First-principles data

## WPBr, nanosheet
HSE06 results
computed E<sub>gap</sub>: 0.88 eV